AlAs [P42/mnm], Sn substituting for As, 1 in 16 | r2SCAN+D3(BJ) (remark: doubtful: it includes the strain energy of another functional's geometry) | substitution energy 2.74 eV
orthorhombic Ag1 La2 Si3 [Fmmm, no. 69], lutetium at the lanthanum position (next to 4 Ag and 8 Si), 1 in 8 | r2SCAN+SOC (remark: doubtful: it includes the strain energy of another functional's geometry) | substitution energy 0.86 eV